At the optB88-vdW on rev-vdW-DF2 geometries level, an ordered monolayer of the silanetriol C11H24O3Si (O-H* + R-Si(OH)3 → O-Si(OH)2R* + H2O, R = undec-10-enyl) on low-cristobalite SiO2(101) with single (non-geminal) silanols at an areal density of 4.9 nm⁻² (2.45 molecules/nm², 1 per cell) (remark: this kind of calculation missed its lab check; such changes were mostly too negative; the silanes aren't cross-linked) shows a WF shift vs. uncoated substrate (flat-band vacuum-level step) of 0.14 eV.
According to r2SCAN, a Ga atom (bonded to 4 O; 3.87 Å from the defect) at an O vacancy (charge +2; the missing O was bonded to 2 Ga and 1 Zn; nearest metals Ga at 2.3 Å, Zn at 2.4 Å, Ga at 2.4 Å, Ga at 3.1 Å and In at 3.5 Å) in amorphous InGaZnO4 (a-InGaZnO4) (remark: such values missed their lab check; a learned potential made the glass) has a gallium-71 quadrupolar coupling C_Q of -11.1 MHz and a quadrupole asymmetry parameter η of 0.18.
According to B2GP-PLYP-D3(BJ)//ωB97X-D3(BJ), the gas-phase dissociative ionization e⁻ + WF6(SMe2) → WF6 + Me2S⁺ + 2 e⁻ (remark: not checked against measurements) has an E_th (thermochemical, 0 K) of 8.71 eV.
According to CCSD(T)//ωB97X-D3(BJ), the gas-phase ligand exchange Ga(C2H5)3 + AlH3 → GaH(C2H5)2 + AlH2(C2H5) (remark: not checked against measurements) has a ΔH_rxn at 298 K of -1.5 kJ/mol.
According to ωB97M-V/SMD//B3LYP-D4, the first intermediate in the aqueous cleavage of the Si-O bond of Si(OH)3-OSiH3 (a cluster model of SiO2) by H2PO4⁻ (3 further explicit waters, etchant at 1 mol/L, associative path; at this point: adduct) has a Wiberg bond index (WBI) for the Si-O bond to the departing group of 0.56, an intrinsic atomic orbital (IAO) charge on the Si center of 1.86 e and an intrinsic atomic orbital (IAO) charge of the departing oxygen of -1.05 e.
According to HISS, a Si dangling bond (backed by three O) near the interface of SiO2 on the polar faces of 4H-SiC (4.6 Å into the amorphous SiO2 from interface 1, the Si face, (0001), of 4H-SiC against SiO2, total charge 0, reaction: Si-H + HCl → Si-Cl + H2) (remark: one path at one site in one model; an end point may not be fully relaxed; the products have a lower arrangement; not checked against measurements) has a reverse barrier of 2.45 eV and a reaction energy ΔE_r (E_FS − E_IS) of -0.63 eV.
According to ωB97M-V//r²SCAN+rVV10, the reaction Mo(CO)5* + H2 → Mo(CO)4(H2)* + CO on AlN(0001), with NH2 on three in four of the top Al atoms and NH3 on the rest, carrying the product of Mo(CO)6 → Mo(CO)5* + CO (1.00 nm² cell) (remark: not checked against measurements; a lower path may exist; the ligand could probably leave far faster unaided; the polar slab has an unscreened field; the saddle may be that of another motion) has an activation energy E_a referenced to the adsorbed state of 1.25 eV and a saddle-point energy relative to the isolated reactants of 1.16 eV.
According to ωB97X-D3(BJ), gaseous Cl2⁻ (doublet, anion of: chlorine) has a zero-point vibrational energy (ZPVE) of 0.016 eV and a harmonic frequency of 254 1/cm.
According to r²SCAN+rVV10 with PBEsol's Born charges and ε∞, Ruddlesden-Popper-type Sr3Ti2O7 with zirconium substituting for 2 of the titanium atoms in 2 formula units (lowest arrangement found, stress-free, space group P21/m, the ideal Ruddlesden-Popper cell's axes a ≤ b, single domain at 0 K and fixed strain) (remark: this method missed its lab check; functionals disagree on whether it's polar; its symmetry isn't settled) has a secant permittivity along b between ±1 MV/cm of 55.7, an induced polarization ΔP along b at E = 1 MV/cm of 4.84 μC/cm² and an energy storage density at 1 MV/cm along b of 2.39 J/cm³.
At the r²SCAN+rVV10 level, antipolar orthorhombic (Pbca) HfO2 with Lu on 3.12% of the cation sites and Nb on 3.12% of the cation sites (stress-free, one quasi-random Hf30LuNbO64 cell) shows an effective coordination number (ECN) of Lu of 6.9, an average bond length of Lu of 2.228 Å, an effective coordination number (ECN) of Hf of 6.8, an average bond length of Hf of 2.133 Å, an effective coordination number (ECN) of Nb of 6.6 and an average bond length of Nb of 2.050 Å.
At the PBEsol level, Cd substituting for Co in fluorite-type cobalt disilicide (remark: not checked against measurements) shows a V_rel of 15.5 Å3, a strain derivative of the formation energy under tensile biaxial strain in the (001) plane of -147 meV/% and a strain coefficient of the formation energy for uniaxial stress along [100], tension positive of -46 meV/%.
At the r²SCAN ΔSCF on HSE06 geometries level, a Ga atom (bonded to 3 O at 1.83 to 1.92 Å and 1 N at 1.91 Å; bonded to the added N; 0.5 Å into the amorphous InGaZn4O7 from the interface) at an O vacancy with added NH (charge 0; 1.2 Å into the amorphous InGaZn4O7 from the interface) in a stack of amorphous HfO2/amorphous InGaZn4O7 heterostructure (remark: atoms' shifts narrowly missed their lab check; one small model of the interface) shows a ΔE_B(Ga 2p) relative to the same atom in the defect-free system of -0.14 eV.
According to HSE06 ΔSCF on r²SCAN+rVV10 geometries, a surface O atom (bonded to 2 Hf, and to Hf of the adsorbate; accepting an H bond from O; 0.7 Å below the adsorbate-free surface's top heavy atom) beside reacted HfCl4 (split into Cl3Hf (on Hf and O) and Cl (on Hf)) on hydroxylated monoclinic HfO2(-111), with 2.3 terminal OH and 2.3 bridging OH per nm² (coverage 0.76 per nm²) (remark: its lab check passed, but had no case like this; other products may be lower) has a binding energy E_b of the oxygen 1s level with respect to the vacuum level of the surface without adsorbates (calibrated to one measured line) of 535.55 eV and an O 1s chemical shift referenced to the substrate's own O 1s line of 0.36 eV.
At the r²SCAN+rVV10 level, the reaction PH3(g) → PH2* + H* (dissociative adsorption) at the two atoms of one dimer (bare Ge and bare Ge) on biaxially strained (−1.5%) clean Ge(001)-(2×1) (2.48 nm² surface cell) shows a zero-point energy correction to the activation energy from the adsorbed state of -0.11 eV, a zero-point correction to E_TS, with the separated reactants as the zero of energy of -0.02 eV, a zero-point correction to E_ads before reaction of 0.08 eV and a ZPE correction to the reaction energy, separated reactants → product of 0.04 eV.
According to r2SCAN, an extra Co atom in organosilicate glass (SiCOH) with two methyl groups to three Si (charge -1, mean over cells' lowest sites) (remark: the glass is a bond-switching model) has a Bader effective charge of Co, positive for electron loss of 0.35 e and a net spin moment of 2 Bohr magnetons.
At the B2GP-PLYP-D3(BJ)//ωB97X-D3(BJ) level, the gas-phase dissociative electron attachment e⁻ + Mo(vinyl)F5 → MoF5 + C2H3⁻ (remark: not checked against measurements) shows an E_th (thermochemical, 0 K) of 0.88 eV.
At the ωB97M-V//ωB97X-D3(BJ) level, gaseous RuO2⁺ (doublet, cation of: ruthenium dioxide) shows a change in electronic energy from doublet to quartet of 0.53 eV.
According to ωB97M-V/C-PCM//B3LYP-D4 with no outer waters, the solution-phase equilibrium C4H4O6²⁻ + [Fe(H2O)6]²⁺ ⇌ [Fe(C4H4O6)(H2O)3]⁰ + 3 H2O (solvent: water) (ligand, in any protonation state: L-tartrate) (remark: the same calculation in ωB97M-V/SMD missed its lab check) has a log₁₀ K_bind (25 °C) of 15.1.
According to rev-vdW-DF2, SiN(CH3)2 on the silicon-terminated PtSi(011) surface, Miller index referred to axes b < a < c has a shortest N–Si bond length between adsorbate and surface of 1.86 Å, a d_min(Si_ads-Si_surf) of 2.42 Å, a shortest Si–Pt bond length between adsorbate and surface of 2.50 Å, a carbon–nitrogen bond length in the adsorbate of 1.49 Å and a nitrogen–silicon bond length in the adsorbate of 2.10 Å.
According to rev-vdW-DF2 on r²SCAN+rVV10 geometries, Mo single atom on defective free-standing 1H-WS2 monolayer with a seven-atom vacancy (1 W + its 6 S neighbours) (remark: the same calculation in r2SCAN+rVV10 missed its lab check; the empty opening is metastable) has a maximum binding energy over all sites, relative to the free atom (positive = bound) of 7.64 eV, a relative energy of the permeation transition state (reference: isolated atom) of -7.23 eV, an energy at the most stable site relative to an adatom on the pristine sheet of -6.66 eV and a transition-state energy for passing through the sheet, relative to an adatom on the pristine sheet of -6.25 eV.
At the ωB97M-V/C-PCM//B3LYP-D4 with no outer waters level, the formation of [Ni(C2H3N3)(H2O)5]²⁺ from [Ni(H2O)6]²⁺ and C2H3N3 in aqueous solution with release of H2O (ligand, in any protonation state: 1,2,4-triazole) (remark: the same calculation in ωB97M-V/SMD missed its lab check) shows a log₁₀ K_bind (25 °C) of 4.3.
At the transition-state theory on optB88-vdW//r²SCAN+rVV10 level, the reaction Ru(tmm)(CO)3 → Ru(tmm)(CO)2* + CO* (Ru(tmm)(CO)3 = tricarbonyl(trimethylenemethane)ruthenium) at a full inhibitor layer of pyridine (bound by pyridine → pyridine*; 2.5 per nm²), less one molecule per cell, on bare Ru(0001) slab (1.57 nm² supercell, gas pressure 10 Pa) (remark: not checked against measurements; with estimated vibrations) shows a log10 of the net turnover frequency in s⁻¹ at 150 °C, neglecting competing reactions of 4.2, a log10 of the net turnover frequency in s⁻¹ at 250 °C, neglecting competing reactions of 4.2 and a log10 of the net turnover frequency in s⁻¹ at 350 °C, neglecting competing reactions of 4.1.
At the a mean-field microkinetic model on optB88-vdW//rev-vdW-DF2 (worse than guessing on published processes) level, thermal ALD of NiSi2 on Si-terminated NiSi2(111) from NiCp2, then Si2Cl6, then H2 (doses: 10 Pa for 2 s then 100 Pa for 10 s then 100 Pa for 10 s, with 5 s purges) (remark: this model missed its lab check; growth from the precursor alone may be false; the model has no sink for the precursor's carbon, so any that stays limits growth; saturation is unsure, as dense layers rebuild the surface; no growth of NiSi2; that may be false, as this functional puts deposition too far uphill) shows a net GPC (Ni, 100 °C) of 0.00 atoms/nm² and a net GPC (Si, 100 °C) of 0.00 atoms/nm².
At the HSE06 on r²SCAN+rVV10 geometries level, a free-standing (112) film of 8 cation layers cut from tetragonal (P42/nmc) ZrO2 (indexed on a 3.6 × 3.6 × 5.2 Å cell, at -1.5% biaxial strain, bare) (remark: not checked against measurements; the k-mesh can miss a band edge) shows an energy from the valence band maximum to the vacuum level (average of both surfaces) of 6.77 eV, an electron affinity averaged over both surfaces of 2.00 eV and a theoretical VBM–CBM gap (counting any surface states) of 4.8 eV.